Calculated properties

amorphous In2O3, O atom (bonded to 4 In; to 3 In without the defect; 3.40 Å from the defect) at an O vacancy with one H 3.8 Å away (charge -1; as H on metal; the missing O was bonded to 3 In; the metals nearest to the vacant site are In at 1.8 Å, In at 1.9 Å, In at 2.2 Å, In at 3.5 Å and In at 3.5 Å) by LAK on r2SCAN geometries (remark: such values missed their lab check; a learned potential made the glass; it may ionize in a larger cell; metals trap two of the electrons, and in HSE06 such forms are almost never as stable as charge +1) → C_Q (e²qQ/h) of ¹⁷O -2.59 MHz
amorphous oxide of In and Zn in the atomic ratio 2:1, O atom (bonded to 1 In and 3 Zn; 3.63 Å from the defect) at an O vacancy (charge +2; the missing O was bonded to 2 In and 1 Zn; nearest metals Zn at 1.5 Å, In at 2.1 Å, Zn at 2.7 Å, In at 2.9 Å and Zn at 3.1 Å) by r²SCAN (remark: not checked against measurements; a learned potential made the glass; without the cell's charged background, about 0.2 eV higher per unit of positive charge; with the core hole its sign may differ) → initial-state chemical shift of the O 1s binding energy from its mean in the defect-free film -0.13 eV, O 1s binding energy shift without final-state effects, relative to the same atom in the absence of the defect -0.15 eV
bare rutile TiO2(110), ordered monolayer of the thiol C12H10S (R-SH → RS* + H*, R = biphenyl-4-yl, H* on a surface anion) by r2SCAN+rVV10 on rev-vdW-DF2 geometries (remark: not checked against measurements; sensitive to the slab's thickness; a small difference, which magnifies errors) → energy change per molecule added on taking the packing density from 2.61 to 3.49 per nm² (negative if energy is released) -0.9 eV
surface step Mo((CH3)3CN)2(a) → Mo((CH3)3CN)(a) + (CH3)3CN(a) over the Si-terminated (110) surface of Mo5Si3 by rev-vdW-DF2 (remark: this method puts whole depositions too far uphill) → energy change of the surface reaction, each species adsorbed on its own -0.21 eV
MgAl2O4 spinel [Fd-3m], Pt on Mg's site by DD-RSH-CAM → Pt–O nearest-neighbour bond length for charge +4 1.84 Å, off-center distance of the Pt dopant, charge state +4 0.71 Å, Pt–O nearest-neighbour bond length for charge +3 1.85 Å, off-center distance of the Pt dopant, charge state +3 0.57 Å, Pt–O nearest-neighbour bond length for charge +1 2.01 Å, off-center distance of the Pt dopant, charge state +1 0.00 Å
the reaction SiClI2* → SiClI* + I* on Co/Si-terminated CoSi2(110) by RPBE//rev-vdW-DF2 (remark: the saddle has no imaginary mode on a rigid slab) → forward activation barrier from the adsorbed reactant 0.06 eV
gaseous Zr(tBu)(OMe)3, name: (tert-butyl)trimethoxozirconium by ωB97M-V//ωB97X-D3(BJ) (remark: not checked against measurements; the ion is at best metastable) → adiabatic electron affinity (EA_a) -0.38 eV, vertical detachment energy of the anion 0.62 eV
antiferrodistortive strontium titanium oxide, W_{Ti}, charge +1, spin 1/2, about C1 symmetry, nucleus: O with 1 Ti at 1.96 Å, 1 W at 1.97 Å and 2 Sr at 2.72 to 2.81 Å, 1.97 Å from the atom with the most spin by PBEsol on HSE06 geometries (remark: some of the distortion may be the host's own) → a_iso(¹⁷O) 2.70 MHz, electron–nuclear dipolar coupling constant T for ¹⁷O (A∥ = A_iso + 2T) -0.99 MHz, ¹⁷O NQCC -1.09 MHz, local spin population from Voronoi analysis 0.016 electrons
product complex of the gas-phase protolysis ScCp2Cl + HBr → ScCp2Br + HCl, multiplicity = 1 by r2SCAN-D4//ωB97X-D3(BJ) (remark: not checked against measurements) → H − H(separated reactants) at 298 K -50.1 kJ/mol
NH2/β-Si3N4(0001) with 6.0 Cl nm⁻² and 6.0 NH nm⁻², associative (non-dissociative) adsorption at 0.67 nm⁻² by RPBE-D3//r2SCAN+rVV10 (remark: not checked against measurements; at best metastable, as a reacted form is lower in r2SCAN+rVV10) → E_slab+ads − E_slab − E_ads,free -0.12 eV
amorphous oxide of In and Ga in the atomic ratio 1:5, O atom (neighbours Ga at 1.87 Å (which has 4 O), Ga at 1.94 Å (5 O), Ga at 1.96 Å (5 O)), pristine, quenched model 7, 1 eV broadening, energies calibrated against the measured ZnO peak by r2SCAN with a full core hole (remark: such values missed their lab check; a learned potential made the glass) → O K-edge absorption threshold (taken at a cross-section of 0.25 Mb) 532.55 eV, center of gravity of the O K-edge absorption from 528 to 548 eV 538.69 eV, O K-edge NEXAFS peak position (1st of 3) 535.0 eV, O K-edge absorption peak energy (2nd of 3 peaks) 540.6 eV, O K-edge absorption peak energy (3rd of 3 peaks) 543.1 eV
a Si vacancy near the interface of nitrided SiO2 on the polar faces of 4H-SiC, 1.3 Å into the 4H-SiC from interface 2, the C face, (000-1), of 4H-SiC against nitrided SiO2, at a site bonded to 2 C + 2 N by HSE (remark: one site in one model; one charge is only metastable; this method missed its lab check) → Fermi level above the 4H-SiC VBM at which charge states -3 and -4 have equal formation energy 4.21 eV, E_CBM − ε(-3/-4) in 4H-SiC -1.08 eV, (-3/-4) charge transition level above the a-SiO2 VBM 6.50 eV, (-3/-4) charge transition level below the CBM of amorphous SiO2 0.98 eV